{"compound": "Na₅Am₃O₈", "space_group": "R3̄m", "method": "r2SCAN", "net magnetic moment μ [μB per atom]": 1.00}
{"compound": "La₃CuO₆", "space_group": "P2/m", "method": "r2SCAN", "net magnetic moment μ [μB per atom]": 0.00}
{"compound": "NaCr(CO₃)(PO₄)", "space_group": "P2₁", "method": "r2SCAN+U", "net magnetic moment μ [μB per atom]": 0.18}
{"compound": "V₃Ge", "space_group": "P4/mmm", "method": "r2SCAN", "net magnetic moment μ [μB per atom]": 0.00}